Simulation summary

| crystal | space group | method | bulk modulus [GPa] |
|---|---|---|---|
| Ni$_{10}$MnV$_{4}$ | Immm, orthorhombic | r²SCAN | 219 |
| TcRuBiO$_{6}$ | P$\bar{3}$1c, trigonal | r²SCAN | 146 |